Calculated properties

Q: What does PBEsol on HSE06 geometries give for a vanadium-for-Si substitution in Si2N2O in #36 (charge -1, spin 1, about C1 symmetry, nucleus: Si with 1 O at 1.64 Å and 3 N at 1.67 to 1.74 Å, 3.0 Å from the atom with the most spin, mean of 2 alike) (remark: the isotropic part lacks core polarization)?
A: The A_iso(²⁹Si) is -17.1 MHz and the ²⁹Si anisotropic hyperfine parameter b (with A∥ = a + 2b) is -0.76 MHz.

Task: estimate the r2SCAN on HSE06 geometries result for Al on Si's site next to interstitial Li in alpha-quartz SiO2 in P3221 (charge +1, spin 1/2, about C1 symmetry, nucleus: Si with 4 O at 1.60 to 1.64 Å, 3.85 Å from the atom with the most spin) (remark: HSE06, which gave the structure, may spread the hole too far; the isotropic part lacks core polarization).
Answer: A_iso(²⁹Si) 6.92 MHz and ²⁹Si anisotropic hyperfine parameter b (with A∥ = a + 2b) -0.43 MHz

Task: estimate the PBEsol on HSE06 geometries result for the Mn–Si complex (Mn_{Ga}–Si_{Ga}) in GaN (charge +1, spin 2, about Cs symmetry, nucleus: Si with 4 N at 1.75 to 1.79 Å, part of the defect, 3.2 Å from the atom with the most spin) (remark: the isotropic part lacks core polarization).
Answer: A_iso(²⁹Si) -3.94 MHz and ²⁹Si anisotropic hyperfine parameter b (with A∥ = a + 2b) -0.43 MHz

Task: estimate the r2SCAN on HSE06 geometries result for the Si–O complex (Si_{C}–O_{i}) in 4H-SiC (4H polytype, charge +1, spin 1/2, on the quasi-cubic site of C, about C1 symmetry, nucleus: Si with 3 C at 1.85 to 1.90 Å, 1 O at 1.96 Å and 1 Si at 2.28 Å, 2.28 Å from the atom with the most spin) (remark: this charge is never the stable one; the isotropic part lacks core polarization).
Answer: A_iso(²⁹Si) -60.3 MHz and ²⁹Si anisotropic hyperfine parameter b (with A∥ = a + 2b) -23.4 MHz